Calculated properties

r2SCAN gives ZrAgZn$_{4}$ (#216) a mass per unit volume of 8.017 g/cm3, a mean nearest-neighbour (NN) spacing of 2.701 Å, an a-axis lattice constant of 7.253 Å and an average distance from the Zn site to its 6 nearest neighbors of 2.564 Å.

MS-PBEl gives W$_{3}$VCN (#44) a computed bandgap energy of 0.00 eV.

HSE06 predicts that In$_{3}$AlP$_{2}$N$_{2}$ (#25) has a computed bandgap energy of 0.41 eV.

PET-OMat-S (machine-learned potential) gives In$_{4}$Al$_{3}$As$_{2}$P$_{5}$ (#160) a heat of formation of -0.35 eV/atom.

r2SCAN predicts that In$_{2}$NbVO$_{8}$ (#3) has a Voigt–Reuss–Hill shear modulus of 59.32 GPa, a VRH-averaged elastic modulus E of 160.2 GPa, a maximum phonon frequency at Γ (simulation cell) of 818.0 cm-1, a Poisson's ratio from the Hill-averaged bulk and shear moduli of 0.351, a polycrystalline longitudinal sound velocity of 6.568 km/s and a v$_{t}$ (polycrystal) of 3.148 km/s.

r2SCAN gives GePb$_{2}$Si$_{2}$C$_{4}$Sn (#1) a softest optical mode frequency at q = 0 (negative if unstable) of 88.95 cm-1.

WC predicts that CsNa$_{2}$BN$_{2}$ (#139) has a CBM effective mass of 0.36 m0.

LDA gives ScRhGa (#187) a heat of formation of -0.83 eV/atom.

DSH gives AgBC$_{4}$P$_{2}$N$_{2}$ (#35) a computed bandgap energy of 5.83 eV.

PBEsol predicts that LuO (#194) (on the lattice of ScO) has a ρ$_{ph}$(300 K) in the ab plane of 25.11 μΩ-cm, a phonon resistivity ρ$_{ph}$ parallel to c at room temperature of 6.442 μΩ-cm, a λ$_{ep}$ of 0.298 and a 300 K electron mean free path of 10.15 nm.

r2SCAN predicts that TaAu (P4/nmm) (2 + 2 superlattice) has a ρλ along the c-axis of 17.97 10⁻¹⁶ Ω m².

r2SCAN+D3(BJ) gives Ti$_{2}$PtS$_{4}$Se$_{2}$ (#156) a density of states N(E) averaged over approximately E$_{F}$ ± 0.2 eV of 0.136 states/eV per atom.